Simulation summary

With WC, we obtain for beta-brass (ZnCu) (Pm-3m) a density of states within about 0.2 eV of the Fermi level of 0.244 states/eV per atom and a mean Fermi velocity of 13.52 10⁵ m/s. Calculations on hexagonal NiSe (P63/mmc) with GGA-PBEsol yield a lattice constant a of 3.652 Å, a lattice constant c of 5.106 Å, a density of 7.750 g/cm³, a mean distance to the nearest neighbour of 2.465 Å, a shortest distance from Se to its first shell of neighbours of 2.465 Å and a longest distance from Se to its first shell of neighbours of 2.465 Å. Experimentally, it has a = 3.661, c = 5.356 Å (NiAs type, 293 K, X-ray powder diffraction) and a density of 7.2 g/cm³ (hexagonal, 298 K).